Calculated properties

r²SCAN molecular dynamics run on TiN(100) after 8.4 per nm² N-to-2 O replacements on the bare surface, recoil ejection of TiO from the surface, kick along the outward normal to the group TiO as a whole with ligands that it shared with its neighbours, which has 1 Ti-N, 3 Ti-O and 2 O-Ti bonds to the surface and whose Ti lies 2.55 Å below the highest atom, 0.71 nm² cell at 0 K (remark: not checked against measurements) finished: estimated outward kinetic energy of the ejected TiO after a recoil of 13.12 eV = 1.27 eV, estimated outward kinetic energy of the ejected TiO after a recoil of 14.3 eV = 2.45 eV, estimated outward kinetic energy of the ejected TiO after a recoil of 16.98 eV = 5.22 eV